Calculated properties

## a-InGaZnO4 (cooling rate 3 K/ps), In atom (bonded to 5 O at 2.09 to 2.23 Å), quenched structure 1, no defects
LAK on r2SCAN geometries results
remark: such values missed their lab check, which had only other elements; a learned potential made the glass
¹¹⁵In quadrupolar coupling constant C_Q: 365 MHz